At the r2SCAN level, Cs2KCuF6 double perovskite shows a formation energy of -2.60 eV/atom.

According to r2SCAN, lutetium zinc gallium oxide (LuZnGaO4) [R3m] has a formation energy of -2.58 eV/atom.

At the r²SCAN+U level, MgNi2(BO3)2 [P2/m] shows a formation energy of -2.26 eV/atom.

According to r2SCAN, the Na-Sc-Tl compound Na2ScTl [Fm-3m] has a formation energy of 0.20 eV/atom.

According to r²SCAN+rVV10, K2OsCOBr5 [Pnma] has a formation energy of -1.11 eV/atom.

At the r²SCAN+rVV10 level, Cr2S2Cl [Pnma] shows a formation energy of -1.12 eV/atom.

According to r2SCAN, calcium nitride (Ca7N10) [C2/m] has a formation energy of -0.70 eV/atom.

At the r²SCAN+rVV10 level, K2Mn3SnAs4 [Cm] shows a formation energy of -0.52 eV/atom.

According to PBE, niobium platinum boride (Nb3PtB4) [Pmmm] (no spin) has a formation energy of -0.72 eV/atom.

At the r2SCAN level, EuPdGe [P21/c] shows a formation energy of -0.84 eV/atom.

At the HSEsol level, lithium barium indium phosphide (LiBaInP2) [I-4m2] shows a formation energy of -0.88 eV/atom.

At the r2SCAN level, osmium beryllium silicide (Os4Be2Si3) [I4/mmm] shows a formation energy of -0.29 eV/atom.

At the r2SCAN level, LiLaMo2O8 [C2] shows a formation energy of -2.61 eV/atom.

At the r2SCAN level, ytterbium magnesium sulfide (YbMgS2) [P4/mmm] shows a formation energy of -1.98 eV/atom.

At the r2SCAN level, VOsP [Pnma] shows a formation energy of -0.63 eV/atom.

According to r²SCAN+U+rVV10, CoReO4 [Immm] has a formation energy of -1.64 eV/atom.

At the r²SCAN+U level, lithium chromium technetium oxide (LiCrTcO4) [Cmc21] shows a formation energy of -2.11 eV/atom.

According to r2SCAN, europium rhodium silicide (EuRhSi3) [I4mm] has a formation energy of -0.74 eV/atom.

According to r2SCAN, magnesium vanadium oxide (Mg2VO3) [Imm2] has a formation energy of -2.71 eV/atom.

At the vdW-DF3-opt2 level, GeAs2Te4 [R3m] shows a formation energy of -0.03 eV/atom.

At the r2SCAN level, hafnium rhodium arsenide (HfRhAs) [Pnma] shows a formation energy of -1.06 eV/atom.

At the r2SCAN level, the Zr-Au-Al compound Zr3Au2Al [Fd-3m] shows a formation energy of -0.52 eV/atom.

At the PBEsol level, Zr2TiCu3 [P63/mmc] shows a formation energy of -0.13 eV/atom.

At the r2SCAN level, cerium vanadium boride (CeVB4) [P6/mmm] shows a formation energy of -0.66 eV/atom.

According to r2SCAN, CmTa4C5 [C2/m] has a formation energy of -0.57 eV/atom.

At the r2SCAN level, Cu3SbSe3 [R-3] shows a formation energy of -0.14 eV/atom. Measurements on Cu3SbSe3 (Pnma) find a formation enthalpy of -164 kJ/mol (298 K, EMF).

According to HSE06, KHgAs [P63/mmc] has a formation energy of -0.42 eV/atom.

According to r2SCAN, cesium thorium molybdenum oxide (Cs2ThMo3O12) [R3] has a formation energy of -2.49 eV/atom.

According to r2SCAN, the Ti-Co-Ni compound Ti2CoNi [P4/mmm] has a formation energy of -0.36 eV/atom.

At the r²SCAN+rVV10 level, aluminum vanadium oxide (Al4V2O11) [P321] shows a formation energy of -2.93 eV/atom.

At the r2SCAN level, Cs2SF6 [Pc] shows a formation energy of -2.28 eV/atom.

At the r2SCAN level, Na2Ta5S12 [P31m] shows a formation energy of -1.16 eV/atom.